Crystal & Symmetry & System & observed & Method & Remark & Result \\
\hline
TaCoSi & Pnma & - & - & HSE06 & - & density of electronic states g(E) within roughly 0.4 eV on either side of the Fermi level 0.211 states/eV per atom \\
Y$_{2}$Zn$_{2}$In & P4/mbm & - & - & HSE06 & - & density of electronic states g(E) within roughly 0.4 eV on either side of the Fermi level 0.536 states/eV per atom \\
Ti$_{2}$W$_{5}$ & Fmmm & substitutional zirconium on the titanium site, Zr doping level: 25% & - & PBEsol & - & density of electronic states g(E) within roughly 0.4 eV on either side of the Fermi level 0.798 states/eV per atom \\
ZrTaW2C4 & P21/m & - & - & BEEF-vdW & - & density of electronic states g(E) within roughly 0.4 eV on either side of the Fermi level 0.262 states/eV per atom \\
CaCuO$_{2}$ & P4/mmm & substitutional potassium on the calcium site, 1 in every 8 substituted & - & r²SCAN & - & density of electronic states g(E) within roughly 0.4 eV on either side of the Fermi level 0.212 states/eV per atom \\
UPdSb$_{2}$ & P4/nmm & neutral palladium on the antimony site (4-fold site), supercell of 32 atoms & - & PBEsol & - & density of electronic states g(E) within roughly 0.4 eV on either side of the Fermi level 1.775 states/eV per atom; spin polarization near E$_{F}$ 1.40 %; total spin moment m$_{s}$ of the cell 0.385 μB; largest local magnetic moment (spin contribution) 1.864 μB \\
Sr2Pt3AuGe4 & P-4m2 & In substituting for Au, 1 in 4 & - & PBEsol & - & density of electronic states g(E) within roughly 0.4 eV on either side of the Fermi level 0.438 states/eV per atom \\
Ti$_{3}$CAsN & P$\bar{3}$m1 & neutral nitrogen on the arsenic site, supercell of 48 atoms & - & r²SCAN+SOC & - & density of electronic states g(E) within roughly 0.4 eV on either side of the Fermi level 0.381 states/eV per atom \\
TiNbCo$_{4}$Al$_{2}$ & P$\bar{4}$m2 & neutral aluminum on the titanium site, supercell of 32 atoms & - & r²SCAN & - & density of electronic states g(E) within roughly 0.4 eV on either side of the Fermi level 0.723 states/eV per atom \\
orthorhombic platinum silicide & - & substitutional copper on the platinum site, 1 in every 16 substituted & - & r²SCAN & - & density of electronic states g(E) within roughly 0.4 eV on either side of the Fermi level 0.246 states/eV per atom \\
antiperovskite tetramanganese nitride & Pm$\bar{3}$m & - & ordered moment = 3.53 μB (ε, for Mn, 300 K, corner site Mn I (0,0,0), neutron diffraction) & r²SCAN & - & density of electronic states g(E) within roughly 0.4 eV on either side of the Fermi level 0.786 states/eV per atom; spin polarization near E$_{F}$ -52.43 %; largest local magnetic moment (spin contribution) 3.897 μB \\
Nb$_{2}$MoWSe$_{8}$ & Pm & - & - & BEEF-vdW & - & density of electronic states g(E) within roughly 0.4 eV on either side of the Fermi level 0.417 states/eV per atom \\
Sr3Nb2O7 & I4/mmm & - & - & r²SCAN+D3(BJ)-ATM & - & density of electronic states g(E) within roughly 0.4 eV on either side of the Fermi level 0.228 states/eV per atom \\
La$_{2}$Cu$_{4}$As$_{2}$P & C222$_{1}$ & - & - & r²SCAN & - & density of electronic states g(E) within roughly 0.4 eV on either side of the Fermi level 0.430 states/eV per atom; formation energy referenced to the I$\bar{4}$m2 phases of La$_{2}$Cu$_{4}$P$_{3}$ and La$_{2}$Cu$_{4}$As$_{3}$ 14.86 meV atom⁻¹ \\
CuRu$_{4}$Ni$_{3}$ & P2/m & - & - & r²SCAN+rVV10 & - & density of electronic states g(E) within roughly 0.4 eV on either side of the Fermi level 1.230 states/eV per atom \\
RuSn$_{2}$ & I4/mcm & substitutional palladium on the ruthenium site, 1 in every 8 substituted & - & r²SCAN & - & density of electronic states g(E) within roughly 0.4 eV on either side of the Fermi level 0.531 states/eV per atom \\
Sc8Te & P-62m & neutral B interstitial, 27-atom cell & - & PBEsol & - & density of electronic states g(E) within roughly 0.4 eV on either side of the Fermi level 1.169 states/eV per atom \\
La$_{8}$Ge$_{5}$As & I$\bar{4}$ & neutral carbon interstitial defect, supercell of 28 atoms & - & r²SCAN & - & density of electronic states g(E) within roughly 0.4 eV on either side of the Fermi level 0.549 states/eV per atom \\
Pt2Si3 & P63/mmc & Re substituting for Si (4-fold site), 1 in 18 & - & PBEsol & - & density of electronic states g(E) within roughly 0.4 eV on either side of the Fermi level 0.354 states/eV per atom \\
Fe$_{8}$Al & I4/mmm & neutral hydrogen interstitial defect, supercell of 27 atoms & - & LDA & - & density of electronic states g(E) within roughly 0.4 eV on either side of the Fermi level 1.007 states/eV per atom; spin polarization near E$_{F}$ -2.07 %; total spin moment m$_{s}$ of the cell 51.51 μB; largest local magnetic moment (spin contribution) 2.307 μB \\
CaY$_{2}$Ag$_{6}$ & P6/mmm & neutral hydrogen interstitial defect, supercell of 27 atoms & - & r²SCAN & - & density of electronic states g(E) within roughly 0.4 eV on either side of the Fermi level 0.529 states/eV per atom \\
Ta$_{3}$Ru$_{4}$Cu & Pmmm & - & - & r²SCAN & - & density of electronic states g(E) within roughly 0.4 eV on either side of the Fermi level 0.384 states/eV per atom \\
GeSiCSn & Pm & neutral carbon-site vacancy (next to 1 Si), supercell of 32 atoms & - & HSEsol & - & density of electronic states g(E) within roughly 0.4 eV on either side of the Fermi level 0.127 states/eV per atom \\
Ba$_{3}$Au$_{3}$Ag$_{2}$ & P2$_{1}$/m & substitutional palladium on the silver site, 1 in every 8 substituted & - & PBEsol & - & density of electronic states g(E) within roughly 0.4 eV on either side of the Fermi level 0.423 states/eV per atom \\
Mg$_{2}$Pd$_{3}$Sn$_{2}$ & R3m & substitutional silver on the palladium site (site 2 of 3), 1 in every 12 substituted & - & SG4 & - & density of electronic states g(E) within roughly 0.4 eV on either side of the Fermi level 0.380 states/eV per atom \\
MnCo$_{2}$Sn & Fm$\bar{3}$m & substitutional bismuth on the tin site, 1 in every 8 substituted & - & r²SCAN+rVV10 & - & density of electronic states g(E) within roughly 0.4 eV on either side of the Fermi level 0.479 states/eV per atom; spin polarization near E$_{F}$ 9.44 %; largest local magnetic moment (spin contribution) 3.481 μB \\
MgLaAg & P31m & substitutional cadmium on the silver site (next to 3 La and 6 Mg), 1 in every 9 substituted & - & r²SCAN & - & density of electronic states g(E) within roughly 0.4 eV on either side of the Fermi level 0.873 states/eV per atom \\
Ti4GeC2P & P-6m2 & neutral C interstitial, 32-atom cell & - & HSE06 & - & density of electronic states g(E) within roughly 0.4 eV on either side of the Fermi level 0.277 states/eV per atom \\
Au6Cu & P4/mmm & neutral Au vacancy (10-fold site), 28-atom cell & - & BEEF-vdW & - & density of electronic states g(E) within roughly 0.4 eV on either side of the Fermi level 0.287 states/eV per atom \\
AuCu3-type YPd$_{3}$ & - & - & - & MS1 & - & density of electronic states g(E) within roughly 0.4 eV on either side of the Fermi level 0.642 states/eV per atom \\
Zr$_{2}$Ir$_{3}$In$_{2}$ & R$\bar{3}$m & - & - & AM05 & - & density of electronic states g(E) within roughly 0.4 eV on either side of the Fermi level 0.351 states/eV per atom \\
WSi4C5 & R3m & Ga substituting for Si (site 4 of 4), 1 in 16 & - & r²SCAN+SOC & doubtful: the cells may differ in a second way, such as a distortion that only some of them made, so their differences needn't come from the stated change & density of electronic states g(E) within roughly 0.4 eV on either side of the Fermi level 0.191 states/eV per atom \\